DFT results

Compound, Method, Remark, Rate per path of descending the step by a hop (25 °C) [s⁻¹], Rate per path of descending the step by a hop (100 °C) [s⁻¹], Rate per path of descending the step by a hop (250 °C) [s⁻¹], Rate per path of descending the step by a hop (400 °C) [s⁻¹]
"single titanium adatom at an A-type step, with its square microfacet, on Pt(111)", transition-state theory on RPBE with PBEsol's prefactor, the same calculation in r2SCAN+rVV10 missed its lab check on barriers, 0.11, 57, 70000, 3.6e+06